Computed values

When AuSnSe₄ [C2/m] is calculated with r2SCAN+rVV10, the unscreened plasma energy of free electrons is 5.12 eV, the least unscreened plasma energy over polarisations is 1.70 eV, the lowest plasmon is 17.94 eV, the plasmonic quality −ε1/ε2 at 633 nm is 0.14, the sunlight absorbed by an opaque piece is 42 % and the daylight through a 10 nm film is 32 %. We ran r²SCAN on Y₄Zn₅Ge₆ [Cmc2₁] and found that its electrons per atom (filled shells, Y 4d) is 2.2, its band centre from the Fermi level (filled shells, Y 4d) is -3.07 eV, its electrons per atom (filled shells, Zn 3d) is 9.9, its band centre from the Fermi level (filled shells, Zn 3d) is -8.04 eV, its electrons per atom (filled shells, Ge 4s) is 1.5 and its band centre from the Fermi level (filled shells, Ge 4s) is -9.18 eV. We ran r2SCAN+U on TlCuInF₆ [Imma] and found that its magnetic moment is 0.00 μB/atom. We ran r²SCAN on LaHfNi₁₀ [Pmmm] and found that its formation energy is -0.24 eV/atom.